DFT results

interstitial O near the interface of amorphous Al2O3 on amorphous In3GaZn2O8, 1.3 Å into the amorphous Al2O3 from interface 1, bonded to 2 O at charge +2, bonded to 3 Al at charge -2 by r2SCAN (remark: one site in one model; a metastable level in HSE06; the glass itself may hold the carrier; includes a wider rearrangement of the stack; the defect moves or rebonds away from this site; not converged with the cell's size; its depth differs with its charge; the same calculation in HSE06 missed its lab check) → transition level above valence band of amorphous In3GaZn2O8 (0/-1) 0.92 eV
substitutional Mg on an In site near the amorphous HfO₂/amorphous In₃GaZn₂O₈ interface, 1.1 Å from interface 2 in a-In₃GaZn₂O₈, coordinated by 6 O by HSE06 (remark: one site in one model; a metastable level; not converged with the cell's size; this method missed its lab check) → transition level above valence band of amorphous In3GaZn2O8 (0/-1) 1.01 eV, transition level below conduction band of amorphous In3GaZn2O8 (0/-1) 1.25 eV, transition level above valence band of amorphous HfO2 (0/-1) 1.02 eV, transition level below conduction band of amorphous HfO2 (0/-1) 4.54 eV